Computed values

Task: estimate the DFT-r2SCAN result for Al2GeO5 in Imm2.
Answer: formation energy from the elements -2.73 eV per atom